| Compound | System | Functional | Remark | Stable charge state at EF = VBM of β-Ga2O3 [e] | Favored defect charge state with the Fermi level at EC of β-Ga2O3 [e] |
|---|---|---|---|---|---|
| V_O + S near the interface of amorphous Al2O3 on beta-Ga2O3(-201) | a-Al2O3 side of interface 1, d = 1.1 Å | HSE | one site in one model; shallow levels aren't counted; the passivant doesn't stay bonded at the defect; includes a wider rearrangement of the stack; a more oxidized form may be more stable; its depth differs with its charge | 6 | 0.00 |